[r2SCAN meta-GGA] SrCuC [C2/m]: mass per unit volume = 4.39 g cm⁻³, cohesive energy = 4.46 eV atom⁻¹, N(EF) = 0.399 per eV per atom
[r²SCAN+rVV10] BeIn2S4 [P21/m]: mass per unit volume = 4.13 g cm⁻³, ΔE vs. competing phases = 43 meV per atom, cohesive energy = 3.93 eV atom⁻¹
[r2SCAN meta-GGA] Ca3InP3 [Pnma]: mass per unit volume = 3.22 g cm⁻³, ΔE vs. competing phases = -15 meV per atom, cohesive energy = 3.85 eV atom⁻¹; vs expt.: density = 3.25 g/cm³ (orthorhombic, X-ray density)
[r2SCAN meta-GGA] BaRh4Ge4 [I4/m]: mass per unit volume = 8.21 g cm⁻³, ΔE vs. competing phases = 105 meV per atom, cohesive energy = 4.97 eV atom⁻¹, N(EF) = 0.35 per eV per atom
[r²SCAN+rVV10] NaRh2ZnAs [I4/mmm]: mass per unit volume = 7.45 g cm⁻³, cohesive energy = 4.01 eV atom⁻¹, N(EF) = 0.52 per eV per atom
[r2SCAN meta-GGA] Ca2(H2PO4)(PO4) [C2]: mass per unit volume = 3.01 g cm⁻³, ΔE vs. competing phases = 43 meV per atom, cohesive energy = 5.29 eV atom⁻¹; vs expt.: Ca2(H2PO4)(PO4) (monetite, triclinic, P-1): density = 2.89 g/cm³ (single crystal, 298 K, calculated from X-ray cell)
[r²SCAN+U] alpha-sodium manganese(III) oxide [C2/m]: mass per unit volume = 4.23 g cm⁻³, ΔE vs. competing phases = -70 meV per atom; vs expt.: NaMnO2 (β, Pmmn): density = 4.2 g/cm³
[r2SCAN meta-GGA] anhydrous lithium hydroxide [R3m]: mass per unit volume = 1.74 g cm⁻³, cohesive energy = 3.84 eV atom⁻¹; vs expt.: LiOH (P4/nmm): density = 1.5 g/cm³ (298 K), cohesive energy = 266.48 kcal/mol, or 3.8519 eV per atom (single crystal, atomization enthalpy at 298.15 K)
[r²SCAN+rVV10] TlGaF6 [R-3]: mass per unit volume = 6.29 g cm⁻³, ΔE vs. competing phases = 26 meV per atom, cohesive energy = 3.82 eV atom⁻¹
[r2SCAN meta-GGA] PbZnF6 [R-3]: mass per unit volume = 5.81 g cm⁻³, ΔE vs. competing phases = -32 meV per atom, cohesive energy = 3.49 eV atom⁻¹
[r2SCAN meta-GGA] cesium scandium double molybdate [P-3m1]: mass per unit volume = 3.46 g cm⁻³, ΔE vs. competing phases = -27 meV per atom, cohesive energy = 5.80 eV atom⁻¹
[r2SCAN meta-GGA] barium aluminum tantalate [Fm-3m]: mass per unit volume = 7.58 g cm⁻³, ΔE vs. competing phases = 0 meV per atom, cohesive energy = 6.57 eV atom⁻¹
[r2SCAN meta-GGA] HfSiAs [Pnma]: mass per unit volume = 8.81 g cm⁻³, ΔE vs. competing phases = 61 meV per atom, cohesive energy = 5.34 eV atom⁻¹, N(EF) = 0.39 per eV per atom
[r²SCAN+rVV10] BaSrScAlPo5 [Cmc21]: mass per unit volume = 6.97 g cm⁻³, ΔE vs. competing phases = 20 meV per atom
[r2SCAN meta-GGA] UVO5F [C2/m]: mass per unit volume = 5.27 g cm⁻³, ΔE vs. competing phases = 125 meV per atom, cohesive energy = 6.03 eV atom⁻¹
[r²SCAN+rVV10] PbTi2SnO6 [P1]: mass per unit volume = 6.00 g cm⁻³, ΔE vs. competing phases = 37 meV per atom, cohesive energy = 5.93 eV atom⁻¹
[r²SCAN+rVV10] CrTiO5 [C2/c]: mass per unit volume = 3.31 g cm⁻³, ΔE vs. competing phases = 40 meV per atom, cohesive energy = 5.65 eV atom⁻¹
[r2SCAN meta-GGA] Ac3Au2Si2 [Immm]: mass per unit volume = 9.52 g cm⁻³, cohesive energy = 4.62 eV atom⁻¹, N(EF) = 0.542 per eV per atom
[r2SCAN meta-GGA] CaLaH5 [R3m]: mass per unit volume = 3.60 g cm⁻³, cohesive energy = 3.19 eV atom⁻¹
[GGA-PBE] BaLa4Sb2 [P4/mmm]: mass per unit volume = 5.99 g cm⁻³, ΔE vs. competing phases = 63 meV per atom, cohesive energy = 4.17 eV atom⁻¹, N(EF) = 1.51 per eV per atom
[r²SCAN+rVV10] Na5CaDy3Cl16 [P2]: mass per unit volume = 2.91 g cm⁻³, ΔE vs. competing phases = 37 meV per atom
[r2SCAN meta-GGA] Ac2ZrSe5 [Pnma]: mass per unit volume = 7.28 g cm⁻³, ΔE vs. competing phases = -26 meV per atom, cohesive energy = 5.28 eV atom⁻¹
[r²SCAN+rVV10] Re2TeSe3 [P-1]: mass per unit volume = 9.07 g cm⁻³, ΔE vs. competing phases = 23 meV per atom, cohesive energy = 4.79 eV atom⁻¹
[r2SCAN meta-GGA] TlAsSe2 [P21]: mass per unit volume = 6.05 g cm⁻³, cohesive energy = 2.76 eV atom⁻¹